Simulation summary

GGA-PBEsol predicts that Sc5HfN5 (space group C2/m) has a phonon-limited resistivity along the most conductive direction at 300 K of 16.15 uOhm cm, a ρ_max/ρ_min over crystal directions of 1.29, a phonon-limited electrical resistivity at 77 K from the Ziman formula of 0.76 uOhm cm, a temperature coefficient of resistivity (TCR) due to electron-phonon scattering at 300 K of 0.504 % per K, a Drude transport lifetime τ_tr at T = 300 K of 18.3 fs and a ħω_p (PBEsol) of 3.88 eV.